[optB88-vdW] monoclinic C₁₂H₃₂N₂O₉ (#5): formation energy per atom = -0.51 eV/atom
[PET-OMat-S (machine-learned potential)] triclinic Rh₄Cu₆NiRu (#2): formation energy per atom = 0.08 eV/atom
[r²SCAN] tetragonal HfNi₆As (#123): formation energy per atom = -0.32 eV/atom
[SevenNet-0 (machine-learned potential)] tetragonal Pt₄Co₄Ge (#139): formation energy per atom = -0.11 eV/atom
[RPA@r²SCAN] orthorhombic MgHF (#46): formation energy per atom = -2.04 eV/atom
[SevenNet-0 (machine-learned potential)] trigonal MgTlO₆Br (#149): formation energy per atom = -0.52 eV/atom
[r²SCAN+rVV10] Zr2Hf2PtSe10 (P3m1): formation energy per atom = -1.34 eV/atom
[PET-MAD-S 1.6+D3(BJ) (machine-learned potential)] LuInCl6 (C2/m): formation energy per atom = -2.04 eV/atom